Crystal; Symmetry; Case; Theory; Remark; Result
Mn2NbO3(PO4); Cm, no. 8; -; r²SCAN+U; -; mass-specific isochoric heat capacity at 298 K 0.569 J/g·K
γ-FeO(OH); Cmc2_1, no. 36; -; r²SCAN+U+rVV10; -; "root-mean-square displacement of Fe along one axis at 298 K 0.072 Å; root-mean-square displacement of O along one axis at 298 K 0.081 Å; root-mean-square displacement of H along one axis at 298 K 0.138 Å"
Sr2CaAl2As4; C2/m, no. 12; -; r²SCAN + SOC; The undoped crystal's own electrons and holes change the coefficient by 10 μV/K or more up to 10¹⁸ per cm³ at 600 K and up to 10¹⁹ at 900 K, and the second set's often at heavier doping and lower temperature too. Those values, of which some even have their sign reversed, hang on the gap, and on giving electrons and holes the same relaxation time. r2SCAN usually makes a gap too narrow. HSE06 gives these bands a gap of 0.78 eV; "Seebeck coefficient S of the undoped material at 300 K -321 μV K⁻¹; Seebeck coefficient S of the undoped material at 600 K -174 μV K⁻¹; Seebeck coefficient S of the undoped material at 900 K -138 μV K⁻¹"
NaBC4O8; Cmcm, no. 63; -; DFT (r2SCAN); -; "frequency of the highest phonon mode 1883 cm^-1; highest LO phonon frequency at Γ 1883 cm^-1; average phonon wavenumber 667 cm^-1; Debye temperature from the mean phonon frequency 1280 K; largest phonon band gap 388 cm^-1; phonon zero-point energy EZP 124.1 meV/atom"
BiMg2IrO8; Cmmm, no. 65; temp. 600 K; DFT (r2SCAN); -; "median group speed of heat-carrying modes in the direction of best heat conduction 3.1 km/s; median relaxation time τ of the heat carriers in the direction of maximum thermal conductivity 6.8 ps"
alpha-BaAlF5; -; -; DFT (r2SCAN); -; "root-mean-square displacement of Ba along one axis at 298 K 0.092 Å; root-mean-square displacement of Al along one axis at 298 K 0.083 Å; root-mean-square displacement of F along one axis at 298 K 0.111 Å"
Sr2ZnBiAs; Cmc2_1, no. 36; -; r²SCAN+rVV10; -; "root-mean-square displacement of bismuth atoms along a at 298 K 0.097 Å; root-mean-square displacement of bismuth atoms along b at 298 K 0.105 Å; rms vibrational amplitude of bismuth in the c direction at 298 K 0.110 Å; root-mean-square displacement of arsenic atoms along a at 298 K 0.090 Å; root-mean-square displacement of arsenic atoms along b at 298 K 0.109 Å; rms vibrational amplitude of arsenic in the c direction at 298 K 0.101 Å"
Li2SrGeS4; I-42m, no. 121; temp. 600 K; DFT (r2SCAN); -; "lattice thermal conductivity 1.7 W/(m K); isotopically pure lattice thermal conductivity 1.7 W/(m K); lattice thermal conductivity including grain-boundary scattering (100 nm grains) 1.4 W/(m K); phonon thermal diffusivity Dph 0.87 mm²/s; heat capacity at constant volume (Cv) 1.91 MJ/(m³ K); heat-capacity-weighted anharmonic linewidth (% of frequency) 5.5"